Calculated properties

[RPBE on rescaled PBEsol geometries] Co [P63/mmc], cleavage through a sheet of Pd on Co sites in the (0001) plane, 4.78 Pd per nm² or 1 per 4 primitive cells of the plane, neutral cell, cut between atomic planes 1.98 Å apart (remark: not checked against measurements): ideal work of separation to form two relaxed surfaces = 3.34 J m⁻²
[DFT-r2SCAN] rhombohedral alumina [R-3c], cleavage on the (10-11) plane, corundum structure, cleaved between layers 0.44 Å apart, both surfaces O-terminated (remark: not checked against measurements): relaxed W_sep (1×1 cell, total for the two surfaces) = 4.91 J m⁻², ideal work of separation W_sep to create two unrelaxed surfaces = 7.50 J m⁻², ideal cleavage strength (rigid separation) = 53.9 GPa, critical opening δ_c at peak cohesive stress = 0.51 Å, rigid W_sep per broken bond = 1.69 eV
[r2SCAN+rVV10 on r2SCAN geometries] cubic magnesium oxide [Fm-3m], cleavage on the (311) plane, fracture surfaces ending in O and Mg layers respectively, originally 0.63 Å apart (remark: not checked against measurements; may depend on the slab's thickness): relaxed W_sep (1×1 cell, total for the two surfaces) = 7.54 J m⁻², ideal work of separation W_sep to create two unrelaxed surfaces = 8.33 J m⁻²
[RPBE on rescaled r2SCAN geometries] Al [Fm-3m], cleavage through a sheet of Ir on Al sites in the (111) plane, 3.63 Ir per nm² or 1 per 4 primitive cells of the plane, neutral cell, cut between atomic planes 2.30 Å apart (remark: not checked against measurements): ideal work of separation to form two relaxed surfaces = 1.637 J m⁻²
[DFT-r2SCAN] Pt2Si [I4/mmm], cleavage on the (101) plane, cut between atomic planes 1.64 Å apart, with Pt outermost on both sides (remark: not checked against measurements): relaxed W_sep (1×1 cell, total for the two surfaces) = 2.81 J m⁻², ideal work of separation W_sep to create two unrelaxed surfaces = 3.29 J m⁻², ideal cleavage strength (rigid separation) = 24.6 GPa, critical opening δ_c at peak cohesive stress = 0.45 Å, rigid W_sep per broken bond = 0.58 eV
[RPBE on rescaled r2SCAN geometries] cubic nickel monoaluminide [Pm-3m], cleavage on the (310) plane, cleaved between atomic layers 0.90 Å apart, each surface terminated by both Ni and Al (remark: not checked against measurements; may be of another magnetic state): relaxed W_sep (1×1 cell, total for the two surfaces) = 3.85 J m⁻², ideal work of separation W_sep to create two unrelaxed surfaces = 4.05 J m⁻², maximum traction under rigid separation (estimated at the r2SCAN peak-traction opening) = 23.3 GPa
[RPBE on rescaled r2SCAN geometries] Cu [Fm-3m], cleavage through a sheet of In on Cu sites in the (111) plane, 4.52 In per nm² or 1 per 4 primitive cells of the plane, neutral cell, cut between atomic planes 2.06 Å apart (remark: not checked against measurements): ideal work of separation to form two relaxed surfaces = 1.491 J m⁻²
[RPBE on rescaled r2SCAN geometries] cubic rhodium [Fm-3m], cleavage on the (111) plane, bulk interplanar distance at the cut d = 2.19 Å (remark: not checked against measurements): relaxed W_sep (1×1 cell, total for the two surfaces) = 3.65 J m⁻², ideal work of separation W_sep to create two unrelaxed surfaces = 3.69 J m⁻², maximum traction under rigid separation (estimated at the r2SCAN peak-traction opening) = 29.8 GPa
[RPBE on rescaled r2SCAN geometries] Al3Sc [Pm-3m], cleavage on the (100) plane, L12 structure, cut between atomic planes 2.04 Å apart, with Al and Sc outermost on one side and Al on the other (remark: not checked against measurements): relaxed W_sep (1×1 cell, total for the two surfaces) = 2.42 J m⁻², ideal work of separation W_sep to create two unrelaxed surfaces = 2.45 J m⁻², maximum traction under rigid separation (estimated at the r2SCAN peak-traction opening) = 18.3 GPa
[r2SCAN+rVV10 on r2SCAN geometries] C [Fd-3m], cleavage on the (100) plane, cut between atomic planes 0.89 Å apart, reconstructed in a cell of 2.52 × 5.03 Å (remark: not checked against measurements): relaxed W_sep (two-surface total, lowest-energy r2SCAN geometry found) = 11.13 J m⁻²
[r2SCAN+rVV10 on r2SCAN geometries] trigonal lanthanum oxide [P-3m1], cleavage on the (0001) plane, A-type structure, cut between atomic planes 1.79 Å apart, with O outermost on both sides (remark: not checked against measurements): relaxed W_sep (1×1 cell, total for the two surfaces) = 1.958 J m⁻², ideal work of separation W_sep to create two unrelaxed surfaces = 1.985 J m⁻², maximum traction under rigid separation (estimated at the r2SCAN peak-traction opening) = 14.7 GPa
[r2SCAN+rVV10 on r2SCAN geometries] cubic nickel disilicide [Fm-3m], cleavage on the (111) plane, fluorite structure, cleaved between atomic layers 1.55 Å apart, both surfaces Si-terminated (remark: not checked against measurements): relaxed W_sep (1×1 cell, total for the two surfaces) = 2.76 J m⁻², ideal work of separation W_sep to create two unrelaxed surfaces = 2.90 J m⁻², maximum traction under rigid separation (estimated at the r2SCAN peak-traction opening) = 25.6 GPa
[r2SCAN+rVV10 on r2SCAN geometries] cubic aluminum arsenide [F-43m], cleavage on the (110) plane, cleaved between atomic layers 2.01 Å apart, each surface terminated by both Al and As (remark: not checked against measurements): relaxed W_sep (1×1 cell, total for the two surfaces) = 1.974 J m⁻², ideal work of separation W_sep to create two unrelaxed surfaces = 3.01 J m⁻², maximum traction under rigid separation (estimated at the r2SCAN peak-traction opening) = 18.0 GPa
[PBEsol on rescaled r2SCAN geometries] cubic silicon [Fd-3m], cleavage on the (211) plane, a cut that shares one atomic plane's atoms between the two sides, reconstructed in a cell of 3.85 × 18.84 Å (remark: not checked against measurements; may depend on the slab's thickness; the slab may have begun to change phase, so it may depend on the thickness; may be of another magnetic state): relaxed W_sep (two-surface total, lowest-energy r2SCAN geometry found) = 2.84 J m⁻²
[DFT-r2SCAN] hexagonal ruthenium [P6₃/mmc], cleavage through a sheet of Mg on Ru sites in the (0001) plane, Mg areal density 3.95 nm⁻², i.e. 1 per 4 in-plane primitive cells, uncharged cell, interlayer spacing 2.13 Å at the cut (remark: not checked against measurements): ideal work of separation to form two relaxed surfaces = 4.79 J m⁻²
[PBEsol on rescaled r2SCAN geometries] orthorhombic nickel monosilicide [Pnma], cleavage on the (010) plane, MnP-type, b < a < c, cleaved between atomic layers 1.67 Å apart, both faces terminated by Ni and Si (remark: not checked against measurements): relaxed W_sep (1×1 cell, total for the two surfaces) = 4.33 J m⁻², ideal work of separation W_sep to create two unrelaxed surfaces = 4.48 J m⁻², maximum traction under rigid separation (estimated at the r2SCAN peak-traction opening) = 32.1 GPa
[PBEsol on rescaled r2SCAN geometries] hexagonal beryllium [P6₃/mmc], cleavage on the (11-20) plane, bulk interplanar distance at the cut d = 1.13 Å (remark: not checked against measurements): relaxed W_sep (1×1 cell, total for the two surfaces) = 4.62 J m⁻², ideal work of separation W_sep to create two unrelaxed surfaces = 4.74 J m⁻², maximum traction under rigid separation (estimated at the r2SCAN peak-traction opening) = 34.3 GPa
[PBEsol on rescaled r2SCAN geometries] hexagonal tantalum nitride [P-6m2], cleavage on the (10-10) plane, WC-type, cleaved between atomic layers 1.70 Å apart to give N- and Ta-terminated surfaces (remark: not checked against measurements): relaxed W_sep (1×1 cell, total for the two surfaces) = 4.22 J m⁻², ideal work of separation W_sep to create two unrelaxed surfaces = 6.84 J m⁻², maximum traction under rigid separation (estimated at the r2SCAN peak-traction opening) = 62.8 GPa
[DFT-r2SCAN] cubic titanium nitride [Fm-3m], cleavage on the (110) plane, 4.23 Å × 5.98 Å simulation cell, separated along a stepped cut (remark: not checked against measurements; r2SCAN probably overstates the clean faces' magnetism): relaxed W_sep (two-surface total, lowest-energy r2SCAN geometry found) = 4.52 J m⁻²
[HSE06 on r2SCAN geometries] cubic calcium fluoride [Fm-3m], cleavage on the (211) plane, cubic fluorite lattice, fracture between atomic layers initially separated by 1.11 Å, both terminating layers containing calcium and fluorine (remark: not checked against measurements; may depend on the slab's thickness): relaxed W_sep (1×1 cell, total for the two surfaces) = 1.175 J m⁻²
[RPBE on rescaled r2SCAN geometries] tetragonal molybdenum disilicide [I4/mmm], cleavage on the (103) plane, C11b, Mo–Si/Mo–Si cleavage, interplanar distance 2.00 Å at the cut (remark: not checked against measurements; may be of another magnetic state): relaxed W_sep (1×1 cell, total for the two surfaces) = 4.20 J m⁻², ideal work of separation W_sep to create two unrelaxed surfaces = 4.41 J m⁻², maximum traction under rigid separation (estimated at the r2SCAN peak-traction opening) = 39.3 GPa
[HSE06 on r2SCAN geometries] NaCl [Fm-3m], cleavage on the (110) plane, with a stepped cut in a cell of 5.60 × 7.92 Å (remark: not checked against measurements): relaxed W_sep (two-surface total, lowest-energy r2SCAN geometry found) = 0.510 J m⁻²
[r2SCAN+rVV10 on r2SCAN geometries] cubic platinum [Fm-3m], cleavage through a sheet of Cu on Pt sites in the (111) plane, Cu areal density 3.72 nm⁻², i.e. 1 per 4 in-plane primitive cells, uncharged cell, interlayer spacing 2.27 Å at the cut (remark: not checked against measurements): ideal work of separation to form two relaxed surfaces = 4.44 J m⁻²
[DFT-r2SCAN] hexagonal silicon carbide [P6₃mc], cleavage on the (01-12) plane, 4H stacking, atoms of the cut plane partitioned between the two halves, both ending in carbon (remark: not checked against measurements; may depend on the slab's thickness): relaxed W_sep (1×1 cell, total for the two surfaces) = 6.89 J m⁻²
[r2SCAN+rVV10 on r2SCAN geometries] cubic barium fluoride [Fm-3m], cleavage on the (111) plane, fluorite structure, cleaved between atomic layers 1.79 Å apart, both surfaces F-terminated (remark: not checked against measurements): relaxed W_sep (1×1 cell, total for the two surfaces) = 0.869 J m⁻², ideal work of separation W_sep to create two unrelaxed surfaces = 0.904 J m⁻², maximum traction under rigid separation (estimated at the r2SCAN peak-traction opening) = 6.84 GPa
[RPBE on rescaled r2SCAN geometries] cubic molybdenum [Im-3m], cleavage through a sheet of interstitial H in the (100) plane, 1 H per primitive in-plane unit cell (planar density 10.07 × 10¹⁴ cm⁻²), electrically neutral cell, fracture plane between layers originally 1.58 Å apart (remark: not checked against measurements; may be of another magnetic state; may depend on the slab's thickness): ideal work of separation to form two relaxed surfaces = 4.21 J m⁻²
[r2SCAN+rVV10 on r2SCAN geometries] hexagonal silicon nitride [P6₃/m], cleavage on the (11-20) plane, β-Si₃N₄ prototype, two N-terminated fracture surfaces made by partitioning the atoms of a single plane between them (remark: not checked against measurements): relaxed W_sep (1×1 cell, total for the two surfaces) = 4.78 J m⁻²
[r2SCAN+rVV10 on r2SCAN geometries] cubic ruthenium aluminide [Pm-3m], cleavage on the (110) plane, cleaved between atomic layers 2.11 Å apart, each surface terminated by both Ru and Al (remark: not checked against measurements; r2SCAN probably overstates the clean faces' magnetism): relaxed W_sep (1×1 cell, total for the two surfaces) = 5.45 J m⁻², ideal work of separation W_sep to create two unrelaxed surfaces = 5.46 J m⁻², maximum traction under rigid separation (estimated at the r2SCAN peak-traction opening) = 36.7 GPa
[r2SCAN+rVV10 on r2SCAN geometries] cubic gallium arsenide [F-43m], cleavage on the (110) plane, cleaved between atomic layers 2.00 Å apart, each surface terminated by both Ga and As (remark: not checked against measurements): relaxed W_sep (1×1 cell, total for the two surfaces) = 1.709 J m⁻², ideal work of separation W_sep to create two unrelaxed surfaces = 2.77 J m⁻², maximum traction under rigid separation (estimated at the r2SCAN peak-traction opening) = 17.3 GPa
[DFT-r2SCAN] C54 TiSi2(001) / about 10 Å of melt-quenched TiN / C54 TiSi2(001) junction, the lowest in energy of 3 small samples, listed from the bottom up, close-packed rows parallel, with a the shortest axis and c the longest (remark: this method missed its lab check; a learned potential made the glass; the parted faces rebuild): relaxed work of separation at the weakest rigid cut = 2.16 J m⁻²
[r2SCAN+rVV10 on r2SCAN geometries] HfO2 [P21/c], cleavage on the (001) plane, baddeleyite structure, axes a < b < c, β = 100°, cut between atomic planes 0.21 Å apart, with O outermost on both sides, reconstructed in a cell of 5.11 × 10.36 Å (remark: not checked against measurements): relaxed W_sep (two-surface total, lowest-energy r2SCAN geometry found) = 3.90 J m⁻²
[DFT-r2SCAN] fcc Rh(111) / ~10 Å melt-quenched Ta₃SiN₂ / fcc Rh(111) junction, mean of 3 small samples, listed from the bottom up, close-packed rows parallel, the two leads aligned (remark: this method missed its lab check; a learned potential made the glass; the parted faces rebuild): relaxed work of separation at the weakest rigid cut = 3.38 J m⁻²